First-principles data

Q: What does PBEsol give for TiTaNbCo (F-43m, No. 216) (remark: without LO-TO splitting)?
A: The top optical phonon is 251 cm-1.

Q: What does MACE-MPA-0 (machine-learned potential) give for V₅Al₄ (I4/mmm, No. 139) (remark: without LO-TO splitting)?
A: The top optical phonon is 301 cm-1.